PBE run on SnSSe, 2D slab finished: electron affinity = 5.33 eV
PBEsol run on Pb2SSe, sheet (remark: doubtful) finished: electron affinity = 3.17 eV